Calculated properties

Formula & Symmetry & Functional & net spin moment [Bohr magnetons per atom] \\
\hline
YTaGe & I4/mmm & DFT-r2SCAN & 0.00 \\
Cr-Ga-Al compound CrGa₁₂Al₆ & P1̄ & DFT-r2SCAN & 0.00 \\
Sr₂YReO₆ double perovskite & - & DFT-r2SCAN & 0.00 \\
C₁₂H₁₀Cu₂N₄O₈ & P2₁/c & r2SCAN+rVV10 & 0.00 \\
Cs2Mg3ScF12 & R-3m & DFT-r2SCAN & 0.06 \\
SrNi2AsN & Cmcm & DFT-r2SCAN & 0.00 \\
Cr3RhP4 & Pm & DFT-r2SCAN & 0.37 \\
cerium copper antimonide CeCuSb₂ & P4/nmm & DFT-r2SCAN & 0.00 \\
europium nickel aluminum silicide EuNiAl₄Si₂ & P4/mmm & DFT-r2SCAN & 0.86 \\
cesium copper manganese sulfide Cs₂CuMnS₄ & Fddd & r2SCAN+rVV10 & 0.25 \\
lithium thallium plutonium oxide LiTl₂Pu₃O₁₂ & R3̄m & DFT-r2SCAN & 0.06 \\
CsCuICl6 & P1 & r2SCAN+rVV10 & 0.11 \\